- Cu(111)/SiO2(110) (rutile structure) interface: r2SCAN+rVV10 with HSE06 band edges Schottky barrier to the conduction band 3.11 eV; vs measured: Cu on SiO2 (amorphous): Schottky barrier for electrons = 3.8 eV (film, metal Fermi level to SiO2 conduction band edge, MOS structure)
- IrO2(100) [P4_2/mnm] deposited on CaO(100) [Fm-3m]: r2SCAN+rVV10 with HSE06 band edges (remark: this method failed a lab check: a barrier's change between two metals on one substrate) Schottky barrier to the conduction band 4.43 eV, Schottky barrier to the valence band 0.883 eV